PET-OMat-S (machine-learned potential) gives Ba₂Mn₂OSb₂ (space group P6₃/mmc, #194) (-1.5% strain along the [0001] axis, no transverse cell relaxation) a strain energy per atom of 1.243 meV atom⁻¹ and a uniaxial tensile stress (negative in compression) of -0.918 GPa. MACE-MPA-0 (machine-learned potential) predicts that AsCd₂Cl (space group P3m1, #156) (+2% strain along the [0001] axis, no transverse cell relaxation) (remark: doubtful: it relaxed to a cell whose proportions differ from the given one's by over 8%) has a strain energy per atom of 0.924 meV atom⁻¹ and a uniaxial tensile stress (negative in compression) of 0.477 GPa. SevenNet-l3i5 (machine-learned potential) gives cubic cobaltosic oxide (under biaxial strain of -2.25% in the (111) plane) (remark: not the ground state) a strain energy per atom of 8.183 meV atom⁻¹ and an average in-plane stress (tensile positive) of -6.125 GPa. MACE-MPA-0 (machine-learned potential) gives GdSSe (space group P4/nmm, #129) (applied [100]–[001] shear of +3.38%) a strain energy per atom of 2.908 meV atom⁻¹ and a τ of 1.266 GPa.